MgAc₂O₄ [I4/mmm, no. 139]
functional: PBEsol
lowest optical phonon at the zone centre (negative if imaginary): 61.63 cm⁻¹

B4 MgSe, -1.5% biaxial strain in the (10-10) plane
functional: HSE06
lowest optical phonon at the zone centre (negative if imaginary): 58.20 cm⁻¹

Ta₂CoIr₃ [R-3m, no. 166]
functional: PBEsol
lowest optical phonon at the zone centre (negative if imaginary): -110.0 cm⁻¹

β-MgAgSb, +2.25% biaxial strain in the (100) plane
functional: HSE06
lowest optical phonon at the zone centre (negative if imaginary): 38.38 cm⁻¹